(0001)-oriented α-Al2O3 with a hydroxylated surface (15.3 bridging OH sites/nm²), band of the antisymmetric C-H stretch of CH3 bonded to Si (4 modes per cell) at the reacting site after the step O-H* + SiMe2(NMe2)2 → O-SiMe2(NMe2)* + HNMe2, cell area 1.4 nm²; GGA-PBEsol (remark: such values missed their lab check in r2SCAN+rVV10; the product may have lower forms); intensity-weighted average harmonic wavenumber: 3027 cm^-1
otherwise hydrogen-saturated 2×1 silicon (001) surface, band of the antisymmetric Ge-H stretch of GeH3 bonded to Ge (4 modes per cell) at the reacting site after the step Ge2H6(g) → GeH3* + GeH3* (at neighbouring atoms of two dimers in one row (bare Ge and bare Ge)), cell area 2.4 nm²; rev-vdW-DF2 (remark: the product may have lower forms); intensity-weighted average harmonic wavenumber: 2063 cm^-1
α-cristobalite SiO2(101) with a single-silanol density of 4.9 nm⁻², band of the Si-O stretch of O bonded to Hf and Si (mixed with the Hf-O stretch of O bonded to Hf and Si; one mode per cell) at the reacting site after the step O-H* + HfCl4 → O-HfCl3* + HCl, cell area 1.6 nm²; GGA-PBEsol (remark: such values missed their lab check in r2SCAN+rVV10; the product may have lower forms); harmonic frequency: 1009 cm^-1
bixbyite In2O3 in Ia-3, interstitial H, charge +1, C1 symmetry, local vibrational mode: the highest of 4, mainly a stretch of O-H; RPBE at r2SCAN's lattice (remark: rough, as the stretch pulls hard on its neighbours); harmonic vibrational frequency: 3165 cm^-1